Crystal & Symmetry & System & Method & Remark & Result \\
\hline
Ru2Al3 & I4/mmm & Os2Al3-type structure, in tension along [001], other stresses relaxed & DFT-PBEsol & the same calculation in r2SCAN missed its lab check & ideal tensile strength (first maximum of the true stress) 15.8 GPa \\
substitutional F on the O site in amorphous In-Ga-O (In:Ga = 2:1) & - & site-averaged & HISS & a learned potential made the glass; not checked against measurements; some of its traps are shallow in r2SCAN, and may ionise in a larger cell & (+1/-1) level's depth below the conduction band minimum -0.83 eV \\
zinc blende Al0.75Sc0.25N with Ca on 4.17% of the cation sites and Zr on 4.17% of the cation sites & - & stress-free, one quasi-random Al32Sc12Zr2Ca2N48 cell & DFT (LDA) & not checked against measurements & ΔE relative to wurtzite 122.6 meV per formula unit \\
abstraction SiH(CH$_3$)$_3$(g) + O(g) → Si(CH$_3$)$_3$(g) + OH(g) & - & - & ωB97M-V//ωB97X-D3(BJ) & this method missed its lab check on activation energies; a lower saddle may exist & transition-state enthalpy relative to the separated reactants at 298 K for the triplet pathway -7.7 kJ/mol \\
GaAs (F-43m) with Bi on 3.12% of the As sites (6.9×10²⁰ cm⁻³) & - & periodic array of neutral dopants, at the undoped r2SCAN lattice, no spin-orbit coupling & LAK on r²SCAN geometries & not checked against measurements & no. of free carriers per dopant (host conduction or valence band) 0.00 \\
WO$_2$Cl$_2$ + Si$_2$H$_6$ → W(SiH$_3$O)$_2$Cl$_2$ (addition, gas phase) & - & - & ωB97X-D3(BJ) & - & distance between the formerly bonded Si atoms in the product 5.40 Å; product Mayer bond order (MBO) for the broken Si–Si bond 0.00; new Si–O bond length in the product 1.66 Å; Mayer bond order of the new Si-O bond in the product 1.02; Hirshfeld partial charge on W in the reaction product 0.66 e; reaction-centre Si charge in the product by Hirshfeld partitioning 0.39 e \\
Ruddlesden-Popper phase Sr$_2$TiO$_4$ & - & (001) film clamped to the lattice of LaNiO3, space group I4/mmm, the ideal Ruddlesden-Popper cell's axes a ≤ b & PBEsol on r²SCAN+rVV10 geometries & not checked against measurements & average Born effective charge of Sr along the a axis 2.40 e; ⟨Z*$_{bb}$⟩ of Sr 2.40 e; average dynamical effective charge of strontium in the c direction 2.69 e; average Born effective charge of Ti along the a axis 7.24 e; ⟨Z*$_{bb}$⟩ of Ti 7.24 e; average dynamical effective charge of titanium in the c direction 4.96 e \\
CH$_3$NH adsorbed on δ-Ni$_2$Si(100) (b < a < c setting) with Ni termination & - & - & r²SCAN+rVV10//rev-vdW-DF2 & the same calculation in rev-vdW-DF2 missed its lab check & formation energy (gas-phase references: CH$_4$, NH$_3$, H$_2$) 0.04 eV \\
hexagonal NbSi$_2$ & No. 180 & N incorporated on the Si sublattice & DFT-PBEsol & not checked against measurements & E$_f$ − E$_f$,min for N sites, Nb-rich limit bounded by zero native defect formation energy 0.22 eV; E$_f$ − E$_f$,min for N sites, Si-rich limit bounded by zero native defect formation energy 2.96 eV; defect formation energy relative to the lowest-energy N site, with chemical potentials halfway between their extremes 1.31 eV \\
a-InGaZnO (In:Ga:Zn = 1:1:2) & - & metal with a share of the trapped electrons at interstitial H (charge -1; with two electrons trapped on metals) & DFT (r2SCAN) & such values missed their lab check, which had only other elements; a learned potential made the glass; some sites may ionize in a larger cell; some sites aren't minima in HSE06; most sites include a lasting rearrangement of the glass; most sites are probably less stable than at charge +1 & average magnitude of C_Q = e²qQ/h for ¹¹⁵In over 20 sites where the species is In 295 MHz; smallest ¹¹⁵In NMR quadrupolar coupling magnitude C_Q among 20 sites where the atom in question is indium 93 MHz; unsigned quadrupolar coupling C_Q of the ¹¹⁵In nucleus, greatest value among 20 sites where the species is In 411 MHz; standard deviation (1σ) of the magnitude of the ¹¹⁵In quadrupolar coupling constant C_Q over 20 In sites 97 MHz; ¹¹⁵In C_Q magnitude (mean of the 8 sites with 3 O neighbors) 325 MHz; ¹¹⁵In C_Q magnitude (mean of the 9 sites with 4 O neighbors) 308 MHz \\
HfO2/SiO2 on Si0.5Ge0.5(001) strained to Si & - & Si atom (bonded to 2 Si at 2.36 to 2.37 Å and 2 Ge at 2.40 Å; 7.4 Å into the Si0.5Ge0.5 from the Si0.5Ge0.5/SiO2 interface at the channel's lower face) in a stack & PBEsol ΔSCF on HSE06 geometries & atoms' shifts narrowly missed their lab check; one small model of the interface; the alloy is an ordered stand-in; the frozen core made Si's shifts 12% too large in test molecules & Si 2p XPS peak shift toward higher binding energy from the average position inside the Si$_{0.5}$Ge$_{0.5}$ 0.07 eV; initial-state contribution to the Si 2p core-level shift relative to the mean line inside the Si$_{0.5}$Ge$_{0.5}$ 0.05 eV; electronic relaxation contribution to the Si 2p BE shift from the average over interior silicon atoms of the Si$_{0.5}$Ge$_{0.5}$ 0.02 eV \\
O_i near the a-Al$_2$O$_3$/a-InGaZnO$_4$ interface & - & 1.5 Å inside a-InGaZnO$_4$ from interface 1, coordinated by 1 O (q = +2) or by 1 Al and 1 Ga (q = -2), E$_F$ = E$_V$ of a-InGaZnO$_4$, O$_2$ molecule reference & hybrid DFT (HSE06) & one site in one model; includes a wider rearrangement of the stack; not converged with the cell's size; its depth differs with its charge; not checked against measurements & E^f (q = -1) 3.93 eV \\
monoclinic ordered Hf$_{0.5}$Zr$_{0.5}$O$_2$ & No. 7 & F incorporated on the O sublattice next to N incorporated on the O sublattice, polar orthorhombic structure with alternately stacked Hf and Zr (001) planes, net charge -2, occupying the O positions bonded to 2 Zr (2.04–2.16 Å) + 1 Hf (2.13 Å) and to 2 Hf (2.12–2.24 Å) + 2 Zr (2.15–2.26 Å) & DFT (r2SCAN) & - & QTAIM charge of a single Zr atom 1.7 Å away from the defect centre 2.48 e; QTAIM charge of a single Hf atom 2.4 Å away from the defect centre 2.61 e; QTAIM charge of a single O atom 2.4 Å away from the defect centre -1.32 e; QTAIM charge of a single O atom 2.7 Å away from the defect centre -1.36 e; mean Bader charge per atom for 2 O atoms lying 3.0 Å from the defect center -1.34 e; QTAIM charge of a single Hf atom 3.0 Å away from the defect centre 2.65 e \\
amorphous HfO$_2$ with 6.7 OH/nm² & - & reaction O-H* + ZrCl4 → O-ZrCl3* + HCl, supercell area of 1.19 nm² & r²SCAN+rVV10 & this method missed its lab check on barriers; one patch of a glass that a learned potential made & ΔE‡ relative to the separated reactants -1.67 eV \\
5-layer stack of WS2 in AbA CaC BcB CbC BcB stacking & - & site letters run upward through the stack, cations lowercase and anions uppercase & rev-vdW-DF2 with spin-orbit coupling & not checked against measurements & electrostatic potential offset of layer 2 relative to layer 1 (averaged over each layer's atoms, layers labelled from the bottom) 68.5 mV; electrostatic potential offset of layer 3 relative to layer 2 (averaged over each layer's atoms, layers labelled from the bottom) 60.1 mV; electrostatic potential offset of layer 4 relative to layer 3 (averaged over each layer's atoms, layers labelled from the bottom) -0.3 mV; electrostatic potential offset of layer 5 relative to layer 4 (averaged over each layer's atoms, layers labelled from the bottom) -8.1 mV \\
Rh single atom on defective free-standing 1H-MoSe$_2$ monolayer with a seven-atom vacancy (1 Mo + its 6 Se neighbours) & - & - & RPBE on r²SCAN+rVV10 geometries & the same calculation in r2SCAN+rVV10 missed its lab check; includes a lasting relaxation of the sheet; the empty opening is metastable & adsorption energy at the most stable site, relative to the isolated atom (positive = bound) 6.05 eV; energy relative to an adatom on the pristine sheet at its deepest site -3.94 eV \\
single Mo adatom at a close-packed step of fcc Co(100) & - & - & transition-state theory on r²SCAN+rVV10 with RPBE's prefactor & this method missed its lab check on barriers; the adatom is metastable, as it's lower once it enters or rearranges the surface & hopping rate per path along the step edge, at its foot, at 25 °C 7.5e+06 s⁻¹; hopping rate per path along the step edge, at its foot, at 100 °C 9.9e+07 s⁻¹; hopping rate per path along the step edge, at its foot, at 250 °C 1.9e+09 s⁻¹; hopping rate per path along the step edge, at its foot, at 400 °C 9.6e+09 s⁻¹ \\
rhombohedral GaInZnO$_4$ & No. 160 & Re incorporated on the Ga sublattice & DD-RSH-CAM & - & d$_{min}$(Re–O), q = +1 1.91 Å; Re dopant offset from the lattice site at q = +1 0.13 Å; d$_{min}$(Re–O), q = 0 2.00 Å; Re dopant offset from the lattice site at q = 0 0.25 Å \\
bixbyite In2O3 & Ia-3 & Ba on In's site, on the 8a site with 6 O neighbours at a mean 2.18 Å, in the growth that favours it most, with chemical potentials relative to the elements of -4.82 eV for Ba and -2.98 eV for In & r²SCAN with HSE06 band edges & not converged with the cell's size; not checked against measurements & defect formation energy ΔH$_D$,q (q = -1, E$_F$ = E$_V$) 4.38 eV; defect formation energy E^f for a mid-gap Fermi level 3.07 eV \\
non-crystalline Si$_3$N$_4$ with 4.3 surface NH$_2$ and 4.3 surface NH per square nanometer & - & reaction N-H* + HfCl4 → N-HfCl3* + HCl at a full inhibitor layer of benzotriazole (bound by benzotriazole + NH2* → C6H4N3* + NH3; 3.4 per nm²), 1.16 nm² surface unit cell, gas-phase pressure of 10 Pa & transition-state theory on optB88-vdW//r²SCAN+rVV10 & not checked against measurements; from a constrained structure, not a true saddle; its edge-sharing tetrahedra may be unusually reactive; one patch of a glass that a learned potential made; the slab has a lower form; with estimated vibrations & log10 of the net rate per site in s⁻¹ at 150 °C, ignoring competing reactions -16.0; log10 of the net rate per site in s⁻¹ at 250 °C, ignoring competing reactions -13.3; log10 of the net rate per site in s⁻¹ at 350 °C, ignoring competing reactions -11.5 \\
the C2/m CuAl(010) / 4 atomic planes of hcp Ru(0001) / C2/m CuAl(010) junction & - & listed from the bottom up, matched at 1:11:1 surface cells, strained by up to 3.5%, each crystal's close-packed rows turned from the last one's by 5° then 5° & r²SCAN + Landauer transport & this method missed its lab check on sharp joins of pure metals; an idealized interface & AR 3.59 fΩ m²; 1 − T̄ (T̄ = mean electron transmission probability) 69.1 %; ballistic Landauer conductance per unit area 0.1927 ×10¹⁵ S/m² \\
gas-phase dissociative electron attachment e⁻ + TiCpCl3 → TiCpCl2 + Cl⁻ & - & - & B2GP-PLYP-D3(BJ)//ωB97X-D3(BJ) & not checked against measurements & 0 K thermochemical threshold energy 0.33 eV \\
SiBr$_2$* → SiBr* + Br* on the Si-terminated (10-11) surface of hexagonal MoSi$_2$ & - & - & RPBE//rev-vdW-DF2 & - & activation energy (E$_a$) relative to the adsorbed reactant state 0.17 eV; E$_{TS}$ relative to the gas-phase reactant -1.40 eV \\
substitutionally Bi-doped Σ5 (310)[001] symmetric tilt GB in fcc Cu & - & 40-site bicrystal (narrowest width 3.6 Å, GBs 12 Å apart) with one Bi per 0.20 nm² of GB, stretched normal to the GB plane at 0 K with the lateral cell vectors frozen & RPBE & not checked against measurements; usually a few % past an instability & theoretical tensile strength from the maximum of the normal stress–strain curve 10.1 GPa \\
gaseous GeH2Cl⁺ & - & singlet, cation of: chlorogermyl radical & ωB97X-D3(BJ) & - & zero-point energy 0.445 eV \\
bcc Na & - & DFT-r2SCAN optimised crystal structure & PBEsol + Boltzmann transport with a constant relaxation time & the same calculation in r2SCAN missed its lab check on Hall coefficients for a constant mean free path & ordinary low-field Hall coefficient R$_H$ at 295 K (negative for electrons) -2.35 ×10⁻¹⁰ m³/C \\
rhombohedral GaCu$_2$Sr & No. 166 & DFT-r2SCAN optimised crystal structure & DFT (r2SCAN) & - & ρ₀λ product along a (constant mean free path approximation) 8.96 ×10⁻¹⁶ Ω m²; ρ₀λ product along c (constant mean free path approximation) 48.3 ×10⁻¹⁶ Ω m²; product of bulk resistivity and electron mean free path ρ$_{0λ}$ (constant λ, conductivity averaged over directions) 12.3 ×10⁻¹⁶ Ω m² \\
HCHO* → CH$_2$* + O* on W(110) & - & - & RPBE//rev-vdW-DF2 & not checked against measurements & reaction energy relative to isolated adsorbed species, without coadsorbate interactions -1.63 eV \\
clean (100)-oriented TiN surface & - & reaction Mo(C6H6)2 → C12H11Mo* + H* (by C-H scission, on the surface's metal atoms) at a full inhibitor layer of bis(dimethylamino)dimethylsilane (bound by SiMe2(NMe2)2 → SiC4H12N* + C2H6N*; 1.1 per nm²), less one molecule per cell,, 1.78 nm² surface unit cell, gas-phase pressure of 10 Pa & transition-state theory on rev-vdW-DF2//r²SCAN+rVV10 & not checked against measurements; its electronic state is in doubt; with estimated vibrations & Arrhenius activation energy of the surface reaction starting from the adsorbed state at 250 °C 1.49 eV; log10 k$_{fwd}$ (k$_{fwd}$ in s⁻¹, adsorbed reactant) at 250 °C -1.6; log10 of the rate constant of the reverse reaction in s⁻¹ at 250 °C 4.4 \\
reaction Mo(C6H6)(CO)3* → Mo(cyclo[CCHCHCHCHCH])(CO)3* + H* on Mo(110) & - & - & r²SCAN+rVV10//rev-vdW-DF2 & the same calculation in rev-vdW-DF2 missed its lab check; it probably has a faster way to split & activation energy (E$_a$) relative to the adsorbed reactant state 1.29 eV; E$_{TS}$ relative to the gas-phase reactant -4.56 eV \\
fluorinated wurtzite ZnO(10-10), with 11.9 F per nm² & - & ligand transfer F* + SiBr4 → Br* + SiFBr3, which hands Br to a top Zn atom (originally bonded to 4 F and 1 O), 1.34 nm² cell & rev-vdW-DF2//r²SCAN+rVV10 & r2SCAN+rVV10 missed its lab check on barriers; the surface is metastable, as it has a lower form & reaction barrier with respect to the adsorbed reactant 0.44 eV; saddle-point energy relative to the separated reactants 0.03 eV; activation energy of the reverse reaction, measured from the adsorbed products 1.56 eV; overall energy barrier, desorption included (largest energy rise from any state to any later state) 0.44 eV \\
gas-phase reaction SiCl3(CH2CH2CH3) + Si(NH2)3 → SiCl2(CH2CH2CH3) + SiCl(NH2)3 & - & second reactant: a molecular model of a K centre, which is a threefold Si with an unpaired electron; surface modeled: silicon nitride & PW6B95-D3(BJ)//ωB97X-D3(BJ) & not checked against measurements & heat of reaction ΔH at 298 K -32.0 kJ/mol \\